Task: estimate the EV93 result for Pb substituting for Ag (10-fold site) in CaAg6Ga4 [P-6m2] (1 in 18).
Answer: DOS within ~0.4 eV of EF 0.336 states/eV per atom

Q: What does BEEF-vdW give for a neutral N interstitial in SrCu3 [C2/m] (36-atom cell)?
A: The DOS within ~0.4 eV of EF is 0.425 states/eV per atom.